DFT results

HSE predicts that Al$_{4}$GaInPd$_{4}$ (space group No. 12) ([001] axis strained by -3%, remaining dimensions unchanged) has a density of states within about 0.2 eV of the Fermi level of 0.209 states/eV per atom, an energy relative to the unstrained cell of 10.11 meV/atom and a uniaxial stress, positive in tension of -6.763 GPa. r²SCAN gives TiNiSi (space group P-62m) a density of states within about 0.2 eV of the Fermi level of 0.579 states/eV per atom. AM05 predicts that Pd$_{5}$Sn (space group No. 12) ((010) in-plane biaxial strain of -1.5%) has a density of states within about 0.2 eV of the Fermi level of 0.681 states/eV per atom. HSE gives Ni$_{2}$PtTi (space group No. 63) a density of states within about 0.2 eV of the Fermi level of 0.180 states/eV per atom. r²SCAN+SOC gives CdSSe$_{3}$Zn$_{3}$ (space group No. 160) (remark: doubtful) a density of states within about 0.2 eV of the Fermi level of 0.199 states/eV per atom. HSE predicts that GeSbTe$_{3}$ (space group No. 11) (under 1 GPa pressure) (remark: doubtful) has a density of states within about 0.2 eV of the Fermi level of 0.468 states/eV per atom. optB88-vdW predicts that Heusler MgNi$_{2}$Sb has a density of states within about 0.2 eV of the Fermi level of 0.446 states/eV per atom and a mean Fermi velocity of 5.926 10⁵ m/s. LDA gives V2Fe (space group P-3m1) (at 2.5 GPa) a density of states within about 0.2 eV of the Fermi level of 0.653 states/eV per atom. HSE predicts that CdFe2SiP (space group I4mm) has a density of states within about 0.2 eV of the Fermi level of 0.600 states/eV per atom. WC predicts that MoRh$_{2}$Ti$_{3}$ (space group No. 123) has a density of states within about 0.2 eV of the Fermi level of 0.693 states/eV per atom. r²SCAN gives Li$_{2}$SSnTe$_{2}$ (space group No. 156) a density of states within about 0.2 eV of the Fermi level of 0.405 states/eV per atom. optB88-vdW predicts that ZrNbAs (space group I4/mmm) (+1.6% biaxial strain in the (001) plane) has a density of states within about 0.2 eV of the Fermi level of 0.531 states/eV per atom, an energy relative to the unstrained cell of 8.445 meV/atom and a mean in-plane stress, positive in tension of 4.312 GPa. GGA-PBEsol gives zirconium dialuminide (space group No. 191) a density of states within about 0.2 eV of the Fermi level of 0.403 states/eV per atom. mBEEF predicts that CuIrSrZn (space group No. 160) (uniaxial strain ∥ [1-100]: -1%) has a density of states within about 0.2 eV of the Fermi level of 0.418 states/eV per atom and a mean Fermi velocity of 5.017 10⁵ m/s. TPSS predicts that ZrCr2SiC4 (space group P3m1) (remark: doubtful: the average over energy may be far from the value at the Fermi level itself, and can even change the other way) has a density of states within about 0.2 eV of the Fermi level of 0.481 states/eV per atom. PBEsol+SOC gives AlPtZr (space group No. 189) a density of states within about 0.2 eV of the Fermi level of 0.442 states/eV per atom. GGA-PBEsol gives Heusler Ag$_{2}$InLi a density of states within about 0.2 eV of the Fermi level of 0.271 states/eV per atom, a mean Fermi velocity of 12.65 10⁵ m/s, a Drude plasma energy (mean over directions) of 8.253 eV and a resistivity times mean free path, ρλ (mean over directions) of 9.332 10⁻¹⁶ Ω m². HSE predicts that RhMn (space group Pm-3m) (on the lattice of RhGa) has a density of states within about 0.2 eV of the Fermi level of 0.692 states/eV per atom, a spin polarisation near the Fermi level of 50.02 % and a largest spin moment on one atom of 4.098 μB. When unstrained RhMn (tetragonal CuAu (L1_0) type, P4/mmm) is measured, the ordered moment is 2.3 μB (for Mn, 77 K, neutron diffraction). PBEsol+SOC predicts that Mn$_{3}$Ti$_{2}$Y (space group No. 123) (remark: doubtful) has a density of states within about 0.2 eV of the Fermi level of 1.378 states/eV per atom, a largest spin moment on one atom of 2.855 μB and a largest orbital moment on one atom, in size of 0.009 μB. r²SCAN gives La2Sc3P4As (space group Imm2) (+1.6% biaxial strain in the (010) plane) a density of states within about 0.2 eV of the Fermi level of 0.075 states/eV per atom, an energy relative to the unstrained cell of 7.018 meV/atom and a mean in-plane stress, positive in tension of 2.939 GPa. vdW-DF-cx gives CoPtSi$_{2}$ (space group No. 26) a density of states within about 0.2 eV of the Fermi level of 0.245 states/eV per atom. HSE gives CLa$_{2}$ (space group No. 164) a density of states within about 0.2 eV of the Fermi level of 0.543 states/eV per atom and a mean Fermi velocity of 4.134 10⁵ m/s. LDA gives HfZn$_{3}$Zr$_{4}$ (space group No. 123) a density of states within about 0.2 eV of the Fermi level of 0.752 states/eV per atom. LDA predicts that ZrAuIn (space group P63mc) has a density of states within about 0.2 eV of the Fermi level of 0.318 states/eV per atom. HISS+SOC predicts that L12 Pt3Sn (space group Pm-3m) (+1% biaxial strain in the (111) plane) has a density of states within about 0.2 eV of the Fermi level of 0.259 states/eV per atom, a mean Fermi velocity of 2.880 10⁵ m/s, an energy relative to the unstrained cell of 3.299 meV/atom and a mean in-plane stress, positive in tension of 3.219 GPa. HSE gives TaMoRu3Rh3 (space group P-6m2) a density of states within about 0.2 eV of the Fermi level of 0.497 states/eV per atom. r²SCAN+SOC predicts that IrLaSb$_{2}$ (space group No. 129) has a density of states within about 0.2 eV of the Fermi level of 0.550 states/eV per atom. GGA-PBEsol gives aluminum phosphide (space group No. 107) a density of states within about 0.2 eV of the Fermi level of 0.302 states/eV per atom, a mean Fermi velocity of 6.616 10⁵ m/s, a shear modulus (Hill average) of 40.50 GPa, a Young's modulus (Hill average) of 105.2 GPa, an elastic constant C11 of 164.5 GPa and an elastic constant C12 of 117.4 GPa. HSE gives AuNiYZn (space group No. 160) ((0001) in-plane biaxial strain of +1.5%) a density of states within about 0.2 eV of the Fermi level of 0.459 states/eV per atom, a mean Fermi velocity of 6.626 10⁵ m/s, an energy relative to the unstrained cell of 3.892 meV/atom and a mean in-plane stress, positive in tension of 2.212 GPa. GGA-PBEsol gives Al$_{4}$FeNi$_{3}$ (space group No. 123) a density of states within about 0.2 eV of the Fermi level of 0.591 states/eV per atom. LAK gives AuCa$_{2}$Pd (space group No. 123) a density of states within about 0.2 eV of the Fermi level of 0.411 states/eV per atom and a mean Fermi velocity of 7.118 10⁵ m/s. WC gives CoGe$_{2}$IrLu (space group No. 119) ((001) in-plane biaxial strain of +1.5%) a density of states within about 0.2 eV of the Fermi level of 0.549 states/eV per atom.